DFT results

Formula & Symmetry & Theory & Result \\
\hline
FrScTe2 & P63/mmc & LDA & volume 34 Å³/atom \\
Co2GeSi2 & P-3m1 & HSE06 & bulk modulus 198 GPa \\